Relaxed structures from a DFT study of interstitial C near the interface of Al2O3 on 4H-SiC(0001)

They can include metastable forms and reference structures, such as a clean host or a free molecule. Learned potentials proposed many of the starting structures, and made any amorphous part.

A periodic cell (Al100C151H8O162Si150, charge -2), relaxed in HSE06:
571
Lattice="10.6706 11.0892 0 -11.5242 11.0892 0 0.2194 0.2714 24.2736" pbc="T T T"
C -3.366 11.862 0.13
C 7.752 11.865 0.146
C -3.784 3.722 0.232
C -4.633 6.644 0.221
C 0.415 8.198 0.2
C -5.534 9.618 0.222
C 5.577 9.615 0.186
C -1.208 14.157 0.241
C -4.216 14.821 0.217
C -7.239 15.529 0.2
C 3.849 15.513 0.184
C -5.043 17.736 0.231
C 0 19.266 0.225
C 0.026 0.115 0.285
C -0.777 3.077 0.253
C -7.677 7.545 0.328
C 3.419 7.506 0.298
C -2.45 8.894 0.27
C -8.492 10.504 0.311
C 2.578 10.463 0.28
C -0.39 11.16 0.299
C -6.353 12.608 0.349
C 4.742 12.595 0.329
C -2.843 19.997 0.256
C 2.221 2.344 0.381
C 1.279 5.231 0.371
C -1.651 5.969 0.434
C 1.782 13.407 0.368
C 0.857 16.314 0.379
C -2.071 17.054 0.436
Si -2.493 2.502 0.81
Si -6.374 6.188 0.768
Si 4.736 6.188 0.783
Si -4.229 8.389 0.803
Si 6.893 8.396 0.791
Si -10.232 9.904 0.826
Si -5.055 11.339 0.823
Si 6.058 11.344 0.805
Si -2.928 13.591 0.795
Si 0.46 1.841 0.897
Si -3.381 5.437 0.899
Si 1.686 7.011 0.869
Si 3.914 9.202 0.912
Si 0.86 9.884 0.885
Si -2.116 10.662 0.866
Si 8.998 10.675 0.889
Si 0.024 12.913 0.883
Si 5.177 14.348 0.853
Si -5.918 14.356 0.863
Si -3.798 16.525 0.906
Si 1.266 18.096 0.877
Si 2.632 4.059 1.007
Si -1.202 7.69 0.99
Si -7.191 9.225 0.957
Si 3.057 12.148 0.988
Si -8.038 12.172 1.02
Si 2.203 15.13 0.996
Si -1.615 18.776 0.994
Si -0.404 4.736 1.062
Si -0.822 15.818 1.065
C -2.503 2.516 2.74
C -6.374 6.224 2.711
C 4.731 6.227 2.717
C -4.204 8.431 2.727
C 6.9 8.437 2.714
C -10.195 9.936 2.747
C -5.062 11.386 2.743
C 6.033 11.382 2.731
C -2.931 13.605 2.73
C 0.49 1.812 2.791
C -3.376 5.468 2.791
C 1.739 6.968 2.779
C -1.226 7.704 2.848
C -7.213 9.218 2.821
C 3.883 9.204 2.786
C 0.905 9.92 2.78
C -2.086 10.662 2.765
C 9.011 10.662 2.778
C 3.037 12.143 2.833
C 0.058 12.886 2.781
C -5.924 14.362 2.766
C 5.168 14.355 2.76
C 2.183 15.109 2.848
C -3.797 16.556 2.792
C 1.319 18.056 2.783
C -1.65 18.792 2.848
C 2.612 4.033 2.855
C -0.387 4.744 2.893
C -8.054 12.162 2.857
C -0.812 15.826 2.893
Si -1.231 1.302 3.399
Si -2.109 4.234 3.434
Si -5.089 4.995 3.388
Si 3.039 5.765 3.418
Si -2.948 7.2 3.409
Si -5.923 7.948 3.369
Si 5.181 7.95 3.36
Si -8.923 8.7 3.406
Si 2.179 8.691 3.413
Si -0.807 9.437 3.42
Si -3.791 10.157 3.384
Si 7.307 10.16 3.382
Si -6.759 10.921 3.434
Si 4.337 10.91 3.417
Si 1.322 11.642 3.42
Si -9.774 11.651 3.416
Si -1.662 12.387 3.396
Si -4.637 13.117 3.373
Si 6.459 13.114 3.369
Si -7.617 13.89 3.447
Si 3.478 13.876 3.437
Si -2.534 15.32 3.433
Si -5.51 16.089 3.394
Si 2.612 16.845 3.417
Si -3.371 18.292 3.405
Si -1.227 20.531 3.41
Si 0.905 3.517 3.466
Si 0.051 6.48 3.465
Si 0.479 14.595 3.462
Si -0.371 17.566 3.461
C -1.231 1.307 5.296
C 0.908 3.519 5.339
C -2.096 4.25 5.32
C -5.083 5 5.288
C 3.039 5.752 5.311
C 0.052 6.478 5.34
C -2.944 7.212 5.302
C -5.926 7.95 5.277
C 5.171 7.956 5.269
C -8.919 8.694 5.3
C 2.182 8.692 5.307
C -0.804 9.442 5.308
C -3.792 10.165 5.283
C 7.302 10.166 5.279
C -6.773 10.919 5.313
C 4.32 10.912 5.303
C 1.327 11.647 5.31
C -9.769 11.652 5.302
C -1.657 12.393 5.297
C -4.644 13.126 5.279
C 6.45 13.123 5.277
C -7.626 13.881 5.325
C 3.469 13.87 5.321
C 0.482 14.6 5.339
C -2.521 15.338 5.319
C -5.507 16.095 5.29
C 2.612 16.833 5.309
C -0.374 17.563 5.333
C -3.373 18.304 5.293
C -1.227 20.532 5.297
Si 0.477 1.792 5.931
Si 2.615 4.024 5.94
Si -0.383 4.75 5.945
Si -3.375 5.49 5.925
Si -6.352 6.233 5.924
Si 4.746 6.24 5.922
Si 1.758 6.973 5.948
Si -1.237 7.715 5.93
Si -4.224 8.445 5.917
Si 6.872 8.447 5.912
Si -7.205 9.187 5.916
Si 3.893 9.185 5.921
Si -10.192 9.928 5.921
Si 0.903 9.922 5.934
Si -2.089 10.668 5.92
Si 9.008 10.669 5.908
Si -5.066 11.402 5.915
Si 6.027 11.399 5.911
Si -8.06 12.149 5.923
Si 3.036 12.143 5.929
Si 0.05 12.875 5.941
Si -2.947 13.617 5.927
Si 8.148 13.617 5.924
Si -5.913 14.37 5.92
Si 5.181 14.365 5.921
Si 2.19 15.106 5.942
Si -0.807 15.836 5.944
Si -3.799 16.583 5.921
Si 1.332 18.059 5.94
Si -1.664 18.805 5.915
C 0.48 1.795 7.81
C 2.614 4.022 7.822
C -0.383 4.752 7.825
C -3.366 5.498 7.806
C 4.746 6.242 7.808
C 1.756 6.966 7.831
C -1.235 7.72 7.806
C -4.227 8.449 7.801
C 6.868 8.451 7.795
C -7.208 9.193 7.806
C 3.887 9.19 7.814
C 0.907 9.917 7.817
C -2.09 10.672 7.805
C 9.005 10.673 7.788
C -5.074 11.403 7.795
C 6.016 11.4 7.793
C 3.034 12.148 7.812
C -8.061 12.154 7.801
C 0.056 12.877 7.825
C -2.949 13.622 7.812
C 8.143 13.621 7.811
C -5.91 14.377 7.803
C 5.182 14.372 7.809
C 2.189 15.106 7.828
C -0.804 15.838 7.824
C -3.788 16.592 7.799
C 4.319 17.323 7.81
C 1.329 18.054 7.82
C -1.666 18.809 7.785
C 0.482 21.017 7.795
Si 2.191 2.294 8.441
Si -0.816 3.017 8.428
Si 4.327 4.515 8.433
Si -1.662 6.001 8.444
Si -4.643 6.724 8.449
Si 6.458 6.727 8.444
Si -2.523 8.945 8.438
Si 8.574 8.946 8.422
Si -5.499 9.68 8.448
Si 5.596 9.679 8.45
Si -8.488 10.433 8.438
Si -0.374 11.145 8.441
Si -3.381 11.895 8.437
Si 7.713 11.891 8.425
Si -6.347 12.647 8.413
Si 4.748 12.643 8.424
Si -1.239 14.106 8.436
Si -4.207 14.883 8.45
Si 3.899 15.599 8.449
Si -2.083 17.092 8.437
Si 3.038 18.557 8.441
Si 0.038 19.294 8.42
Si -0.804 22.241 8.417
Si 1.325 5.241 8.461
Si 3.463 7.467 8.454
Si 0.469 8.193 8.456
Si 2.608 10.428 8.453
Si 1.766 13.384 8.459
Si 6.883 14.878 8.458
Si 0.904 16.329 8.467
C 2.196 2.304 10.346
C -0.828 3.004 10.303
C -1.648 6.018 10.314
C -4.64 6.722 10.325
C 3.452 7.465 10.349
C 0.475 8.181 10.348
C -2.529 8.952 10.312
C 8.566 8.955 10.293
C -5.505 9.68 10.344
C 5.587 9.677 10.348
C -8.489 10.453 10.336
C -0.369 11.131 10.325
C -3.401 11.891 10.328
C 7.691 11.884 10.312
C -6.346 12.666 10.278
C 4.747 12.657 10.293
C -1.251 14.093 10.31
C -7.198 15.6 10.322
C 3.903 15.595 10.348
C -2.066 17.111 10.306
C -5.063 17.815 10.32
C 3.027 18.56 10.323
C 0.034 19.299 10.286
C -0.804 22.234 10.29
C 1.32 5.224 10.366
C 2.606 10.442 10.352
C 1.773 13.396 10.373
C -4.195 14.908 10.359
C 6.895 14.897 10.375
C 0.902 16.321 10.376
Si 0.471 1.78 10.886
Si 2.624 4.026 10.938
Si -0.422 4.739 10.939
Si 4.763 6.242 10.934
Si -7.216 9.192 10.924
Si -2.103 10.667 10.904
Si 8.997 10.669 10.881
Si -8.033 12.183 10.941
Si 0.046 12.869 10.904
Si -2.965 13.612 10.895
Si 8.133 13.597 10.886
Si -5.897 14.381 10.897
Si 5.196 14.366 10.932
Si -0.839 15.834 10.944
Si 4.327 17.339 10.938
Si 1.301 18.075 10.92
Si -1.668 18.838 10.936
Si 0.471 21.003 10.923
Si -3.325 5.561 11.024
Si 1.747 6.941 10.965
Si -1.25 7.737 10.965
Si -4.23 8.437 10.989
Si 6.872 8.442 10.98
Si 3.883 9.191 10.952
Si 0.909 9.895 10.965
Si -5.118 11.41 10.961
Si 5.981 11.402 10.964
Si 3.062 12.168 10.96
Si 2.204 15.124 10.983
Si -3.742 16.659 11.02
H 0.494 1.729 12.36
H 4.743 6.212 12.422
H 0.062 12.82 12.378
H 4.303 17.327 12.425
O -0.555 4.655 12.519
O -2.046 10.724 12.537
O 9.07 10.734 12.513
O 8.034 13.484 12.543
O -0.978 15.732 12.522
O 1.283 18.138 12.53
O 2.784 4.042 12.616
O -3.143 5.734 12.643
O 1.819 6.89 12.624
O -1.373 7.9 12.616
O -4.202 8.295 12.584
O 6.906 8.315 12.576
O -7.297 9.296 12.561
O 3.8 9.291 12.591
O 0.908 9.693 12.604
O -5.343 11.486 12.589
O 5.779 11.476 12.598
O 3.213 12.248 12.632
O -7.874 12.293 12.615
O -3.077 13.536 12.555
O -5.898 14.322 12.561
O 5.198 14.26 12.605
O -3.561 16.845 12.637
O -1.788 19.01 12.584
O 0.437 20.843 12.558
O 2.402 15.116 12.675
Al -6.873 10.862 13.421
Al 4.277 10.841 13.491
Al -7.464 14.055 13.531
Al -3.425 18.52 13.532
Al -3.041 7.388 13.563
Al 3.639 13.942 13.58
Al 1.533 19.565 13.618
Al -1.718 4.05 13.684
Al 1.982 8.47 13.688
Al -1.012 9.399 13.719
Al 9.131 12.119 13.739
Al -4.632 13.447 13.742
Al 6.499 13.377 13.72
Al -2.14 15.12 13.68
Al -1.395 20.54 13.656
Al -1.975 12.1 13.759
Al 2.521 5.4 13.951
O -0.756 2.583 14.14
O -1.184 13.65 14.149
Al 2.214 16.342 14.115
O -0.677 11.061 14.437
O 10.434 11.107 14.415
O -3.346 3.72 14.538
O -8.375 10.142 14.515
O -2.472 8.854 14.63
O 2.713 10.068 14.595
O -3.57 12.113 14.6
O 7.535 12.068 14.593
O 4.711 12.901 14.619
O -6.35 13.164 14.633
O -3.78 14.848 14.562
O 2.398 18.08 14.605
O -2.841 19.979 14.6
O 3.915 4.412 14.723
O 2.839 7.056 14.729
O 0.04 19.934 14.72
O 0.443 8.774 14.775
O 3.572 15.351 14.841
Al 1.047 10.927 14.87
Al -10.042 10.967 14.854
O 1.563 12.637 14.905
O -9.52 12.685 14.884
O 1.253 4.502 14.969
O 0.857 15.511 15.007
Al 0.712 2.737 15.081
O -1.333 5.149 15.072
O 5.176 10.36 15.101
O -6.006 10.68 15.11
Al 0.272 13.776 15.111
O -1.747 16.241 15.06
O -3.47 6.73 15.239
O -3.873 17.88 15.218
Al -3.551 16.199 15.702
Al -3.143 5.042 15.752
Al 6.687 11.108 15.755
Al -4.407 11.197 15.798
Al 0.119 5.423 16.016
Al 3.83 9.543 16.036
Al -7.276 9.656 15.968
Al -0.274 16.516 15.974
Al -3.036 8.304 16.24
Al -6.77 12.412 16.177
Al -3.368 19.429 16.212
Al 4.332 12.432 16.274
O -6.413 8.173 16.424
Al -7.103 15.421 16.411
Al 2.448 18.276 16.369
Al 2.803 7.108 16.491
O 0.472 17.981 16.476
Al -0.084 19.674 16.544
O 0.929 6.856 16.599
Al 0.325 8.574 16.62
O -10.524 10.62 16.616
O 0.561 10.581 16.633
Al 4.164 15.504 16.556
O -0.108 2.336 16.664
O -8.79 8.881 16.69
O -0.592 13.365 16.667
O 4.513 7.937 16.817
O 2.299 8.824 16.838
O 5.964 15.34 16.759
O -5.325 15.431 16.754
O 7.352 9.942 16.88
O -3.77 9.987 16.892
O 6.002 12.389 16.889
O -5.131 12.469 16.893
O 3.503 11.047 17.001
O -7.642 11.109 17.027
O -7.503 13.796 17.105
O -1.831 19.513 17.139
O -1.454 8.424 17.152
O 3.682 13.809 17.188
O -2.171 5.021 17.346
O 3.229 5.478 17.267
O -2.692 16.057 17.321
C 2.981 16.787 17.473
Al 0.253 0.871 17.578
Al -0.178 11.938 17.599
O -0.114 15.7 17.597
O 0.373 4.644 17.657
O -3.935 7.368 17.705
Al 6.488 13.92 17.741
Al -4.674 14.021 17.684
O -4.247 18.455 17.695
Al -1.025 3.506 17.801
Al -9.169 10.315 17.832
Al 1.948 10.372 17.823
Al -1.502 14.567 17.764
Al -5.743 7.659 18.046
O -3.01 13.628 18.109
O 8.164 13.622 18.127
Al 5.624 7.721 18.186
O 3.096 18.177 18.319
Al 1.9 5.069 18.445
Al -2.566 6.414 18.38
O -9.669 12.031 18.44
O 1.452 12.079 18.359
Al 1.445 16.059 18.407
Al -2.918 17.474 18.359
O 9.673 11.126 18.508
Al -8.256 13.088 18.538
O 0.223 19.96 18.537
O 0.548 8.977 18.636
O -1.418 11.139 18.584
Al 2.865 13.122 18.604
Al -4.056 10.185 18.678
Al 7.138 10.242 18.664
O -5.616 9.36 18.859
O 5.55 9.412 18.885
Al -1.244 9.007 18.973
Al -1.573 20.037 18.989
O 2.387 3.449 19.204
O -8.297 9.663 19.227
O -0.407 2.53 19.257
O 2.713 9.894 19.313
O -0.917 13.631 19.274
O 1.904 14.48 19.256
Al 1.657 19.008 19.283
O -1.363 7.192 19.417
Al -2.402 12.443 19.407
Al 8.8 12.425 19.428
O -5.37 14.5 19.352
O 5.776 14.451 19.383
O -1.712 18.217 19.388
O 5.343 6.413 19.519
O 6.957 11.826 19.544
O -6.958 12.197 19.513
O 4.19 12.194 19.504
O -5.677 6.378 19.644
O 8.186 9.213 19.578
O -2.939 9.27 19.631
Al -6.81 10.394 19.625
O -4.207 11.806 19.552
O 1.094 17.267 19.649
O 1.698 6.358 19.688
Al 4.311 10.393 19.669
O -2.977 5.416 19.797
Al 1.759 8.374 19.845
O -3.42 16.543 19.787
Al -4.636 5.022 20.008
Al -5.075 16.153 19.957
Al 1.045 2.742 20.176
Al 0.538 13.863 20.19
Al -5.591 13.078 20.432
Al 5.564 13.031 20.465
O 3.331 8.063 20.659
Al -1.709 6.248 20.929
Al -2.081 17.348 20.924
O -1.321 20.584 20.89
O -0.932 9.605 21.009
Al 3.875 17.931 20.983
O 2.404 18.94 20.954
Al 4.425 6.854 21.061
O 9.3 12.034 21.149
O -9.895 12.41 21.107
O 1.071 12.379 21.074
O 0.709 4.117 21.22
O -1.956 12.123 21.211
O 0.244 15.215 21.252
Al 1.499 5.769 21.431
Al -2.664 9.137 21.431
Al 8.511 9.139 21.368
O -6.725 10.141 21.373
O 4.501 10.261 21.437
Al 1.088 16.91 21.42
O 1.35 9.102 21.521
Al -0.395 11.268 21.511
O 3.431 5.442 21.621
O 4.034 13.57 21.632
O -7.039 13.652 21.621
O 2.988 16.474 21.609
Al -0.548 22.174 21.568
O -0.091 6.82 21.712
O -2.887 7.344 21.721
O -0.477 17.953 21.736
O -3.237 18.445 21.724
O -4.641 5.025 21.842
O 6.878 13.341 21.796
O -4.308 13.383 21.782
O -5.096 16.191 21.799
O -5.514 7.766 21.869
O 5.722 7.836 21.861
O -1.827 4.65 22.036
O -3.964 10.269 21.998
O 7.283 10.306 21.976
O -2.275 15.772 22.034
O 0.724 20.828 21.959
Al 3.012 9.294 22.057
Al -8.259 9.371 22.071
Al 2.568 12.495 22.129
Al -8.442 12.563 22.158
Al -3.326 11.937 22.387
Al 7.991 11.949 22.385
Al -3.402 3.879 22.539
Al -0.051 8.512 22.498
Al -5.529 9.476 22.544
Al 5.757 9.567 22.492
Al -3.861 15.005 22.518
Al -0.469 19.597 22.536
Al -4.298 6.712 22.551
Al 3.554 15.105 22.615
Al -7.53 15.156 22.636
Al -4.638 17.839 22.574
Al -0.242 4.167 22.752
Al -0.68 15.301 22.765
O -1.796 9.114 23.145
O 2.763 10.937 23.056
O -8.158 11.085 23.131
O -2.158 20.235 23.129
O 0.047 0.597 23.175
O 2.657 2.841 23.207
O 1.212 5.262 23.236
O 3.531 8.045 23.164
O -0.072 11.399 23.162
O 2.199 13.875 23.187
O 0.787 16.364 23.244
O -7.481 8.336 23.256
H -6.161 12.874 23.53
H 4.94 12.86 23.509
H -1.374 6.279 23.62
H -1.798 17.373 23.622
